Computed values

A Hf atom (in Cl3Hf; bonded to 3 Cl, and to N and 2 O of the surface) of the adsorbed product of the step N-H* + HfCl4 → N-HfCl3* + HCl on aminated monoclinic HfO2(001) with 3.8 × 10¹⁴ cm⁻² bridging NH2 and 3.8 × 10¹⁴ cm⁻² bridging OH (coverage 0.95 per nm²) was studied in PBEsol ΔSCF on r2SCAN+rVV10 geometries (remark: its lab check passed, but had no case like this; the surface is metastable, as it has a lower form; the product may have lower forms; less sure for a transition metal in a compound), where its core-level Hf 4f7/2 binding-energy shift (relative to the substrate's own line) equals 0.15 eV.
Within r2SCAN ΔSCF on r2SCAN+rVV10 geometries, a Hf atom (bonded to 4 Cl, and to 3 Rh of the surface) of intact adsorbed HfCl4 on adsorbate-free Rh (111) facet (coverage 1.01 per nm²) (remark: not checked against measurements; less sure for a transition metal in a compound) is found to have a core-level Hf 4f7/2 binding-energy shift (relative to Hf bonded to 4 Cl in gaseous HfCl4, after adding the adsorbate-free surface's work function) of -3.51 eV, an initial-state part of the Hf 4f7/2 shift (relative to Hf bonded to 4 Cl in gaseous HfCl4, after adding the adsorbate-free surface's work function) of -0.67 eV and a final-state (screening) part of the Hf 4f7/2 shift (relative to Hf bonded to 4 Cl in gaseous HfCl4, after adding the adsorbate-free surface's work function) of -2.84 eV.
A Hf atom (bonded to 4 Br, and to O and 2 Ru of the surface) of intact adsorbed HfBr4 on Ru(0001), with a quarter layer of O in hcp hollows (2×2) (coverage 0.99 per nm²) was studied in r2SCAN ΔSCF on r2SCAN+rVV10 geometries (remark: not checked against measurements; partly dissociated, with a bond stretched by over 18%; a bond of the surface opens; less sure for a transition metal in a compound), where its core-level Hf 4f7/2 binding-energy shift (relative to Hf bonded to 4 Br in gaseous HfBr4, after adding the adsorbate-free surface's work function) equals -2.86 eV, its initial-state part of the Hf 4f7/2 shift (relative to Hf bonded to 4 Br in gaseous HfBr4, after adding the adsorbate-free surface's work function) equals -0.39 eV and its final-state (screening) part of the Hf 4f7/2 shift (relative to Hf bonded to 4 Br in gaseous HfBr4, after adding the adsorbate-free surface's work function) equals -2.47 eV.
A Hf atom (bonded to 4 O, and to Mo of the surface) of intact adsorbed Hf(OMe)4 on bare Mo(110) (coverage 0.89 per nm²) was studied in RPBE ΔSCF on r2SCAN+rVV10 geometries (remark: not checked against measurements; less sure for a transition metal in a compound), where its core-level Hf 4f7/2 binding-energy shift (relative to Hf bonded to 4 O in gaseous Hf(OMe)4, after adding the adsorbate-free surface's work function) equals -1.73 eV.
A Hf atom (in C6H17HfN2; bonded to H and 2 N, and to 2 O of the surface) of the adsorbed product of the step O-Hf(NEtMe)3* + H2 → O-HfH(NEtMe)2* + HNEtMe (earlier: Hf(NEtMe)4 binds at O-H and loses NEtMe as HNEtMe) on α-cristobalite SiO2(101) with 4.9 single silanols per nm² (coverage 0.61 per nm²) was studied in r2SCAN ΔSCF on r2SCAN+rVV10 geometries (remark: not checked against measurements; the product may have lower forms; less sure for a transition metal in a compound), where its core-level Hf 4f7/2 binding-energy shift (relative to Hf bonded to 4 N in gaseous Hf(NEtMe)4) equals 0.81 eV, its initial-state part of the Hf 4f7/2 shift (relative to Hf bonded to 4 N in gaseous Hf(NEtMe)4) equals 1.17 eV and its final-state (screening) part of the Hf 4f7/2 shift (relative to Hf bonded to 4 N in gaseous Hf(NEtMe)4) equals -0.36 eV.
A Hf atom (bonded to 4 O, and to N of the surface) of intact adsorbed Hf(OEt)4 on β-Si3N4(0001) with 6.0 NH2 and 6.0 NH per nm² (coverage 0.67 per nm²) was studied in PBEsol ΔSCF on r2SCAN+rVV10 geometries (remark: not checked against measurements; less sure for a transition metal in a compound), where its core-level Hf 4f7/2 binding-energy shift (relative to Hf bonded to 4 O in gaseous Hf(OEt)4) equals -1.27 eV.
A Hf atom (in Cl2Hf; bonded to 2 Cl, and to 2 O of the surface) of the adsorbed product of the step O-H* + O-HfCl3* → (O)2HfCl2* + HCl (earlier: HfCl4 binds at O-H and loses Cl as HCl) on Si(100)-(2×1):H,OH with one of each on every dimer and all OH along the same edge of the row (coverage 0.85 per nm²) was studied in r2SCAN ΔSCF on r2SCAN+rVV10 geometries (remark: not checked against measurements; the product may have lower forms; less sure, as electrons probably drifted into a level that the hole pulls down; less sure for a transition metal in a compound), where its core-level Hf 4f7/2 binding-energy shift (relative to Hf bonded to 4 Cl in gaseous HfCl4) equals -2.75 eV and its final-state (screening) part of the Hf 4f7/2 shift (relative to Hf bonded to 4 Cl in gaseous HfCl4) equals -1.44 eV.
A Hf atom (in Cl3Hf; bonded to 3 Cl, and to 3 S of the surface) of the adsorbed product of the step S-H* + HfCl4 → S-HfCl3* + HCl on zinc-blende ZnS(110), with one H2S for each top Zn, a third of them split into SH and H (coverage 0.82 per nm²) was studied in PBEsol ΔSCF on r2SCAN+rVV10 geometries (remark: not checked against measurements; the surface is metastable, as it has a lower form; the product may have lower forms; less sure, as electrons probably drifted into a level that the hole pulls down; less sure for a transition metal in a compound), where its core-level Hf 4f7/2 binding-energy shift (relative to Hf bonded to 4 Cl in gaseous HfCl4) equals -2.41 eV.
Within PBEsol ΔSCF on r2SCAN+rVV10 geometries, a Hf atom (in C9H24HfN3; bonded to 3 N, and to 2 Ge of the surface) of the adsorbed product of the step Hf(NEtMe)4 → Hf(NEtMe)3* + NEtMe* on adsorbate-free Ge(100) with buckled Ge-Ge dimers in a p(2×2) arrangement (coverage 0.78 per nm²) (remark: not checked against measurements; the product may have lower forms; less sure, as electrons probably drifted into a level that the hole pulls down; less sure for a transition metal in a compound) is found to have a core-level Hf 4f7/2 binding-energy shift (relative to Hf bonded to 4 N in gaseous Hf(NEtMe)4) of 0.49 eV.
A Hf atom (in C6H18HfN3; bonded to 3 N, and to 3 Al of the surface) of the adsorbed product of the step Hf(NMe2)4 → Hf(NMe2)3* + NMe2* on bare Al(111) (coverage 0.91 per nm²) was studied in PBEsol ΔSCF on r2SCAN+rVV10 geometries (remark: not checked against measurements; the product may have lower forms; less sure for a transition metal in a compound), where its core-level Hf 4f7/2 binding-energy shift (relative to Hf bonded to 4 N in gaseous Hf(NMe2)4, after adding the adsorbate-free surface's work function) equals -0.67 eV.
Within PBEsol ΔSCF on r2SCAN+rVV10 geometries, a Hf atom (bonded to 4 N) of gaseous tetrakis(ethylmethylamido)hafnium (Hf(NEtMe)4) (isolated molecule) (remark: its lab check passed, but lacked some of these elements; less sure for a transition metal in a compound) is found to have a core-level Hf 4f7/2 binding-energy shift (relative to Hf bonded to 4 Cl in gaseous HfCl4) of -4.03 eV.
A Hf atom (in C6H18HfN3; bonded to 3 N, and to P of the surface) of the adsorbed product of the step Hf(NMe2)4 → Hf(NMe2)3* + NMe2* on clean InP(110) surface (coverage 0.68 per nm²) was studied in r2SCAN ΔSCF on r2SCAN+rVV10 geometries (remark: not checked against measurements; the product may have lower forms; less sure for a transition metal in a compound), where its core-level Hf 4f7/2 binding-energy shift (relative to Hf bonded to 4 N in gaseous Hf(NMe2)4) equals 0.70 eV, its initial-state part of the Hf 4f7/2 shift (relative to Hf bonded to 4 N in gaseous Hf(NMe2)4) equals 2.24 eV and its final-state (screening) part of the Hf 4f7/2 shift (relative to Hf bonded to 4 N in gaseous Hf(NMe2)4) equals -1.54 eV.
A Hf atom (bonded to 4 Cl, and to 2 Ni and Si of the surface) of intact adsorbed HfCl4 on pristine (010) facet of Pnma NiSi (smallest lattice constant b) (coverage 0.89 per nm²) was studied in PBEsol ΔSCF on r2SCAN+rVV10 geometries (remark: not checked against measurements; the thin slab distorts; the surface is metastable, as it has a lower form; less sure for a transition metal in a compound), where its core-level Hf 4f7/2 binding-energy shift (relative to Hf bonded to 4 Cl in gaseous HfCl4, after adding the adsorbate-free surface's work function) equals -3.13 eV.
A Hf atom (bonded to 4 N, and to 2 O of the surface) of intact adsorbed Hf(NEtMe)4 on clean m-ZrO2(-111) (coverage 0.75 per nm²) was studied in PBEsol ΔSCF on r2SCAN+rVV10 geometries (remark: not checked against measurements; less sure for a transition metal in a compound), where its core-level Hf 4f7/2 binding-energy shift (relative to Hf bonded to 4 N in gaseous Hf(NEtMe)4) equals 0.32 eV.
A Hf atom (bonded to 4 Br, and to N of the surface) of intact adsorbed HfBr4 on clean TiN(100) surface (coverage 0.86 per nm²) was studied in RPBE ΔSCF on r2SCAN+rVV10 geometries (remark: not checked against measurements; less sure for a transition metal in a compound), where its core-level Hf 4f7/2 binding-energy shift (relative to Hf bonded to 4 Br in gaseous HfBr4, after adding the adsorbate-free surface's work function) equals -5.10 eV.
Within HSE06 ΔSCF on r2SCAN+rVV10 geometries, a Hf atom (bonded to 4 O) of gaseous tetraethoxohafnium (Hf(OEt)4) (isolated molecule) (remark: its lab check passed, but lacked some of these elements; less sure for a transition metal in a compound) is found to have a core-level Hf 4f7/2 binding-energy shift (relative to Hf bonded to 4 Cl in gaseous HfCl4) of -2.90 eV.